Calculated properties

Q: What does DD-PBE0 on HSE06 geometries give for Ti substituting for Zr next to an O monovacancy in monoclinic ZrO2 (P2_1/c, monoclinic) (charge -1, spin 1/2, on the O site with 3 Zr at a mean 2.09 Å, about C1 symmetry, nucleus: Zr with 6 O at 2.04 to 2.29 Å, 3.36 Å from the atom with the most spin) (remark: hardly checked against measurements for such a metal; the isotropic part lacks core polarization)?
A: The ⁹¹Zr dipolar hyperfine term T (A∥ = a_iso + 2T) is -2.15 MHz.